DFT results

PdRb2S6 (I4/m) by r²SCAN+rVV10 -> net magnetic moment μ 0.00 μ_B/atom
C16 NiZr2 (I4/mcm) by r²SCAN+rVV10 -> net magnetic moment μ 0.00 μ_B/atom
Cl6Cs2HgPd (I4/mmm) by hybrid DFT (HSE06) -> E_f -1.33 eV atom⁻¹
BaF4Ge (C2/m) by r²SCAN+rVV10 -> theoretical band gap 4.71 eV
Br6Rb2Th (I4/m) by DFT (r2SCAN) -> E_f -2.04 eV atom⁻¹
YCuTi2S6 (R-3) by hybrid DFT (HSE06) -> theoretical direct band gap 1.37 eV
Na3Ni11Co3O28 (P1), no spin by r²SCAN+rVV10 -> compression modulus 68 GPa
CaNi2Pb (P4mm) by DFT (r2SCAN) (remark: the magnetic order is undecided) -> net magnetic moment μ 0.30 μ_B/atom